DFT-r2SCAN predicts that an Zn atom inserted into amorphous Si<sub>2</sub>N<sub>2</sub>O (charge 0, mean over cells) (remark: a learned potential made the glass) has a Bader net charge q<sub>B</sub> of Zn at the top of the migration barrier of 0.35 e, a total magnetisation at the diffusion saddle point of 0.0 Bohr magnetons, a closest-atom distance from Zn in the transition-state configuration for migration of 2.15 Å and a strain energy of the amorphous host at the migration saddle point of 2.95 eV.
DFT-r2SCAN predicts that Zn substituting for Ta in amorphous Ta<sub>50</sub>N<sub>32</sub>O<sub>18</sub> (mean over sites) (remark: a learned potential made the glass) has a Bader charge of Zn of 0.32 e, a Bader volume of Zn of 12.2 Å3, an atomic magnetic moment of Zn of 0 Bohr magnetons and a shortest Zn–X distance (X = any atom) of 2.06 Å.